Calculated properties

| Compound | Symmetry | System | Theory | Remark | Result |
|---|---|---|---|---|---|
| hexagonal VIrPd | P6$_3$/mmc, no. 194 | - | HSE06 | - | formation energy -0.2 eV per atom |
| trigonal IrPt$_2$Al$_2$ | P$\bar{3}$m1, no. 164 | - | vdW-DF3-opt1 | - | formation energy -0.8 eV per atom |
| YInGa2N4 | P3m1 | - | DD-PBE0 | - | calculated band gap 1.8 eV |
| tetragonal NaAgAl$_2$S$_4$ | I$\bar{4}$, no. 82 | +1% equibiaxial strain in (001) | r2SCAN+D3(BJ) | - | energy relative to the unstrained cell 0.531 meV/atom; mean in-plane stress, positive in tension 0.396 GPa |
| NiAs-type BaO | P63/mmc | -3% biaxial strain in the (11-20) plane | PBEsol | - | energy relative to the unstrained cell 14.58 meV/atom; mean in-plane stress, positive in tension -3.860 GPa |
| trigonal Cu$_2$Pt$_3$ | P$\bar{3}$m1, no. 164 | - | MACE-MPA-0 (machine-learned potential) | - | lowest optical phonon at the zone centre (negative if imaginary) 76.49 cm⁻¹ |
| HfAu2 | I4/mmm | - | MACE-MPA-0 (machine-learned potential) | - | lowest optical phonon at the zone centre (negative if imaginary) 96.14 cm⁻¹ |
| trigonal HfSn$_2$O$_6$ | P$\bar{3}$1m, no. 162 | - | PBEsol | doubtful: two programs disagree under PBEsol | birefringence (extraordinary less ordinary index) -0.067 |
| orthorhombic TaNi | Cmcm, no. 63 | - | PBEsol | - | density of states within about 0.2 eV of the Fermi level 0.854 states/eV per atom; mean Fermi velocity 2.524 10⁵ m/s; shear modulus (Hill average) 68.09 GPa; Young's modulus (Hill average) 186.1 GPa; Poisson's ratio (Hill average) 0.366; longitudinal speed of sound in a polycrystal 4.780 km/s |
| D022 VAl$_3$ | - | -0.8% uniaxial strain parallel to [100] | PBEsol | - | volume 14 Å³ per atom |
| VMoNbC3 | Imm2 | - | HISS+SOC | - | density of states within about 0.2 eV of the Fermi level 0.398 states/eV per atom |
| Ba2AuSi | R3m | - | optB86b-vdW | - | formation energy -0.5 eV per atom |